First-principles data

At the hybrid DFT (HSE06) level, Tc on the Zn site in ZnO (charge +2, spin 1/2, about Cs symmetry, nucleus: Tc with 5 O at 1.84 to 2.15 Å, part of the defect and with the most spin) (remark: transition-metal guests' couplings missed their lab check; the ground state is unsure; the orbital term is left out, and may be large) shows a ⁹⁹Tc Fermi-contact hyperfine constant of -339 MHz and a technetium-99 anisotropic hyperfine coupling b (A∥ = a + 2b) of -134 MHz.
According to DD-PBE0 on HSE06 geometries, Tc on the Al site in AlN (charge -2, spin 2, about Cs symmetry, nucleus: Tc with 4 N at 2.13 to 2.28 Å, part of the defect and with the most spin) (remark: transition-metal guests' couplings missed their lab check; the orbital term is left out, and may be large) has a ⁹⁹Tc Fermi-contact hyperfine constant of -136 MHz and a technetium-99 anisotropic hyperfine coupling b (A∥ = a + 2b) of 26.5 MHz.